First-principles data

Q: What does rev-vdW-DF2 give for HN(CH3)2* → N(CH3)2* + H* on the Al-terminated θ-CuAl2(001) surface (remark: not checked against measurements)?
A: The energy of reaction with all species adsorbed separately is 0.08 eV.

Task: estimate the HSE06 on r2SCAN geometries result for a Ga atom (bonded to 4 O; 3.52 Å from the defect) at interstitial H (charge -1; as H on metal; nearest metals In at 1.8 Å, In at 2.8 Å, Zn at 3.1 Å, Ga at 3.1 Å and Zn at 3.3 Å) in non-crystalline InGaZnO4 formed by cooling at 270 kelvin per picosecond (remark: such values missed their lab check; a learned potential made the glass; usually not the lowest form at this charge; the sign means little, as η is near 1).
Answer: ⁷¹Ga quadrupolar coupling constant C_Q 16.1 MHz

Task: estimate the PBE0-D3(BJ) result for gaseous RuF2 (remark: spin-orbit coupling is treated only roughly).
Answer: μ 0.00 D, ε_HOMO -7.98 eV, calculated HOMO–LUMO gap 4.25 eV, ZPVE 9.3 kJ mol⁻¹, standard molar entropy at 298 K 269 J/(mol K) and harmonic wavenumber of the strongest infrared band 679 cm-1

Task: estimate the rev-vdW-DF2 result for Ir(EtCp)(cod) adsorbed on Ir(111) precovered with 1.2 (EtCp) per nm² (1.61 nm² cell, cod: 1,5-cyclooctadiene) (remark: this method missed its lab check on clean surfaces; it binds differently on the clean surface).
Answer: shift in adsorption energy vs. the clean surface (positive if weaker) 0.01 eV